crystal & symmetry & functional & mean atomic volume [Å³/atom] \\
\hline
BaRh2SnAs & I4mm & r²SCAN & 23.4 \\